Calculated properties

Q: What does GGA-PBEsol give for Sc₃FeIn₃Ge₂(10-10) in P-62m, No. 189 (6.1 Å film)?
A: The mean nearest-neighbor separation is 2.725 Å, the distance between the top and bottom atomic planes of the slab is 4.505 Å and the separation of the closest pair of atoms is 2.686 Å.

Task: estimate the HSE result for Pb₂STe(0 0 1) in C2/m, No. 12 (21.5 Å film).
Answer: mean nearest-neighbor separation 2.970 Å, distance between the top and bottom atomic planes of the slab 20.61 Å and separation of the closest pair of atoms 2.767 Å